| crystal | case | functional | remark | ⟨ICOHP⟩ of Cl–Si bonds, added Cl bound to 1 Si [eV] | mean Cl-Si bond order (ICOBI) for added Cl bonded to 1 Si |
|---|---|---|---|---|---|
| Si(111):H, one H on each top Si atom, after substituting Cl for 5.2 H per nm² | cell area 1.15 nm² | r²SCAN+rVV10 | from a provisional projection | -6.99 | 0.89 |
| HCl-adsorbed β-Si3N4(10-10) (3.0 molecules/nm², initially bare) | cell area 1.32 nm² | r²SCAN+rVV10 | a rebuilt layer, which a real surface needn't reach; from a provisional projection | -7.66 | 0.87 |